First-principles data

Task: estimate the TASK result for oxygen vacancy (V_O) close to the interface between amorphous Al2O3 and amorphous SiO2 (0.6 Å into the amorphous Al2O3 from interface 1, at a site bonded to 1 Al + 1 Si) (remark: one site in one model; a metastable level in HSE06; the same calculation in HSE06 missed its lab check).
Answer: +1/0 CTL referenced to the VBM of amorphous Al2O3 1.49 eV